Calculated properties

transition-state theory on HSE06-D3(BJ)//r2SCAN+rVV10 run on amorphous HfO2 with 6.7 OH per nm², diethylzinc adsorbed on a full inhibitor layer of aniline (bound by aniline + OH* → C6H6N* + H2O; 4.2 per nm²), less one molecule per cell,, 1.19 nm² cell (remark: not checked against measurements; one patch of a glass that a learned potential made; with estimated vibrations) finished: E_a(molecular desorption, 250 °C) in the Arrhenius rate law = 0.69 eV, log10(k_des/s⁻¹) for molecular desorption at 150 °C = 8.8, log10(k_des/s⁻¹) for molecular desorption at 250 °C = 10.4, log10(k_des/s⁻¹) for molecular desorption at 350 °C = 11.4
transition-state theory on optB88-vdW//r2SCAN+rVV10 run on bare Ru(0001), H2O adsorbed on a full inhibitor layer of N,N-dimethylaniline (bound by PhNMe2 → C8H10N* + ½ H2; 1.9 per nm²), 1.57 nm² cell, gas at 10 Pa (remark: r2SCAN+rVV10 missed its lab check on layers' densities and losses) finished: base-10 logarithm of the equilibrium fractional coverage of the intact adsorbate at 250 °C, without reactions = -6.6